{"compound": "RhCu", "space_group": "Pm-3m", "method": "optB86b-vdW", "net magnetization [μB per atom]": 0.45}
{"compound": "Sr2VInAl2S8", "space_group": "P-42m, #111", "method": "r2SCAN+rVV10", "net magnetization [μB per atom]": 0.14}
{"compound": "IrCo6Ag5", "space_group": "Cmmm, #65", "method": "r2SCAN+rVV10", "net magnetization [μB per atom]": 1.06}
{"compound": "Dy2Pt5Si2", "space_group": "P4/mmm, #123", "method": "r2SCAN", "net magnetization [μB per atom]": 1.07}